First-principles data

compound & case & theory & remark & impurity segregation energy with respect to a substitutional lattice site in bulk RuAl (negative if bound) [eV] \\
\hline
Co on an Al site at the Σ7 (321)[-111] symmetric tilt grain boundary of CsCl-structured RuAl & substituting for Al 1.5 Å from the boundary plane, one solute atom per 1.00 nm² & r²SCAN & not checked against measurements & -0.14 \\